DFT (PBEsol) run on rosiaite-type calcium metaantimonate, -4.5% biaxial strain in the (0001) plane finished: strain normal to the (0001) plane = 4.854 %